Computed values

Formula	Space group	System	Method	Mean density of states in a window of roughly ±0.2 eV centred on E_F [states/eV per atom]
rutile IrO2	-	(110) slab, 12.6 Å film	DFT (PBEsol)	0.604
NbZrHfN3	P21/m	(100) slab, 5.6 Å film	DFT (PBE)	0.558